r²SCAN+U predicts that ScV2O6 (Cm) has a lowest optical phonon frequency of 103 cm⁻¹.

r²SCAN+rVV10 predicts that BiMg3Sb (P3m1) has a lowest optical phonon frequency of 68 cm⁻¹ and a highest phonon frequency at Γ with the non-analytical term correction of 250 cm⁻¹.

r²SCAN+U gives VCaO2 (R-3m) a lowest optical phonon frequency of 215 cm⁻¹.

r²SCAN gives Zr5YO12 (P1) a lowest optical phonon frequency of 91 cm⁻¹.

r²SCAN+U+rVV10 predicts that WLuO4 (P-1) has a lowest optical phonon frequency of 89 cm⁻¹, a highest phonon frequency at Γ with the non-analytical term correction of 846 cm⁻¹, a total width of the hyperbolic bands of 611 cm⁻¹ and a wavenumber of the lowest infrared-active vibration of 93 cm⁻¹.

r²SCAN+rVV10 gives CaSrF4 (Cmc2_1) a lowest optical phonon frequency of 20 cm⁻¹, a highest phonon frequency at Γ with the non-analytical term correction of 541 cm⁻¹, a total width of the hyperbolic bands of 387 cm⁻¹ and a wavenumber of the lowest infrared-active vibration of 20 cm⁻¹.

r²SCAN+U predicts that MnCa4O5 (I4/m) has a lowest optical phonon frequency of 54 cm⁻¹.

r²SCAN+U+rVV10 gives rhombohedral FeBiO3 (R3c) a lowest optical phonon frequency of 83 cm⁻¹.

r²SCAN+rVV10 gives InScS3 (I4_1/amd) a lowest optical phonon frequency of 41 cm⁻¹ and a highest phonon frequency at Γ with the non-analytical term correction of 392 cm⁻¹.

r²SCAN predicts that PbVO3 (P4mm) has a lowest optical phonon frequency of 131 cm⁻¹.

r²SCAN+U+rVV10 gives MnMoTeO6 (P21212) a lowest optical phonon frequency of 53 cm⁻¹.

r²SCAN gives CrInMgS4 (Imma) a lowest optical phonon frequency of 69 cm⁻¹.

r²SCAN+U predicts that wolframite-type MoMnO4 has a lowest optical phonon frequency of 99 cm⁻¹.

r²SCAN+U predicts that V2Mg2CuO8 (P2_1/c) has a lowest optical phonon frequency of 118 cm⁻¹.

r²SCAN+U predicts that V2NaO4 (Pmmn) has a lowest optical phonon frequency of -48 cm⁻¹.

r²SCAN+U gives Cu5Na2Si4O14 (P-1) a lowest optical phonon frequency of 92 cm⁻¹.